Simulation summary

## La0.54Y0.24Al0.22O0.629N0.581 glass
r2SCAN+rVV10 results
remark: a learned potential made the glass
volumetric mass density: 5.49 g/cc

## Ni50W15B35 glass
r2SCAN results
remark: a learned potential made the glass; not converged
Seebeck coefficient at 300 K: 1.1 μV K⁻¹

## 78SiO2·22MgO glass
r2SCAN+rVV10 results
remark: a learned potential made the glass; this method failed its lab check; its conductivities tend to be low
k_AF (T = 100 K): 0.436 W m⁻¹ K⁻¹
k_AF (T = 150 K): 0.608 W m⁻¹ K⁻¹
k_AF (T = 200 K): 0.727 W m⁻¹ K⁻¹
k_AF (T = 250 K): 0.812 W m⁻¹ K⁻¹
k_AF (T = 400 K): 0.962 W m⁻¹ K⁻¹
k_AF (T = 500 K): 1.02 W m⁻¹ K⁻¹

## 56ZnO·30GeO2·14WO3 glass
r2SCAN+rVV10 results
remark: a learned potential made the glass
volumetric mass density: 5.46 g/cc

## Al0.61Si0.21La0.18O0.803N0.535 glass
r2SCAN+rVV10 results
remark: a learned potential made the glass
average Born dynamical charge of aluminum: 2.66 e
average Born dynamical charge of lanthanum: 3.99 e
average Born dynamical charge of nitrogen: -2.43 e
average Born dynamical charge of oxygen: -2.11 e
average Born dynamical charge of silicon: 3.07 e

## Zn20Sn20O60 glass, Cu_{i} defect, site-averaged
HSE06 results
remark: this method failed its lab check; a learned potential made the glass; only 1 of 6 sites gave a value
(+/0) CTL above the VBM: 3.13 eV
(+/0) CTL below the CBM: -0.69 eV
(0/-) CTL above the VBM: 2.72 eV
(0/-) CTL below the CBM: -0.28 eV
(+/-) CTL above the VBM: 2.93 eV
(+/-) CTL below the CBM: -0.49 eV

## 40.3In2O3·36SnO2·20.1ZnO·3.6Ga2O3 glass
r2SCAN with HSE06's shift results
remark: a learned potential made the glass
n(633 nm): 2.103

## amorphous Sn79Zn21 oxide
r2SCAN+rVV10 results
remark: a learned potential made the glass
volumetric mass density: 6.35 g/cc